{"compound": "HfZrO4", "space_group": "Pc", "system": "C on O's site next to Sc on Hf's site, polar orthorhombic phase, Hf and Zr in alternate (001) planes, charge +2, spin 1/2, on the O site with 1 Hf and 2 Zr at a mean 2.11 Å, about C1 symmetry, nucleus: Sc with 6 O at 2.04 to 2.17 Å and 1 C at 2.26 Å, part of the defect, 2.26 Å from the atom with the most spin", "method": "DD-PBE0 on HSE06 geometries", "remark": "transition-metal guests' couplings missed their lab check", "isotropic ⁴⁵Sc hyperfine coupling a [MHz]": 10.0, "axial ⁴⁵Sc hyperfine coupling b (A∥ = a + 2b) [MHz]": 13.3}
{"compound": "4H-SiC", "system": "Sc on the Si site adjacent to vanadium on the Si site, 4H polytype, charge -1, spin 1/2, on the quasi-cubic site of Si and the quasi-cubic site of Si, about C1 symmetry, nucleus: Sc with 4 C at 2.10 to 2.14 Å, part of the defect, 3.09 Å from the atom with the most spin", "method": "PBEsol on HSE06 geometries", "remark": "transition-metal guests' couplings missed their lab check", "isotropic ⁴⁵Sc hyperfine coupling a [MHz]": -10.3, "axial ⁴⁵Sc hyperfine coupling b (A∥ = a + 2b) [MHz]": -1.64}
{"compound": "monoclinic HfO₂", "space_group": "P2₁/c, #14", "system": "Nb on the Hf site adjacent to Sc on the Hf site, charge -1, spin 1/2, about C1 symmetry, nucleus: Sc with 7 O at 2.06 to 2.31 Å, part of the defect, 3.85 Å from the atom with the most spin", "method": "DD-PBE0 on HSE06 geometries", "remark": "transition-metal guests' couplings missed their lab check", "isotropic ⁴⁵Sc hyperfine coupling a [MHz]": 3.76, "axial ⁴⁵Sc hyperfine coupling b (A∥ = a + 2b) [MHz]": 0.76}